Calculated properties

crystal	functional	remark	most positive stable charge state [e]	lower end of the range of stable charges [e]
F atom adsorbed on the surface of a freestanding 1T-SnSe2 monolayer	dielectric-dependent range-separated hybrid r2SCAN	a further charge may be stable; a charge is only barely stable	2	-1